Calculated properties

(Y,Ta)-codoped Hf0.5Zr0.5O2 in the non-polar Pbcn phase, with Y on 6.25% and Ta on 6.25% of cation sites, in-plane lattice fixed to the polar phase's (001) plane at -2% biaxial strain, most stable orientation of this phase, one Hf14Zr14Y2Ta2O64 special quasirandom structure; r²SCAN+rVV10; effective coordination number of Ta 5.6; average bond length l_av of Ta 1.981 Å; effective coordination number of O 2.8; average bond length l_av of O 2.078 Å